Computed values

crystal  case  theory  valence band maximum below the vacuum level [eV]
MoS2  sheet  HSE06 hybrid DFT  6.31